First-principles data

Crystal	Case	Functional	Remark	Double donor level (2+/+) above Ev [eV]	Double donor level (2+/+) below Ec [eV]
non-crystalline Si–N–O (40 at.% Si, 40 at.% N and 20 at.% O)	point defect Ru_Si, average over sites	HSE06	this method failed its lab check in oxides; a learned potential made the glass; often metastable	-0.25	4.93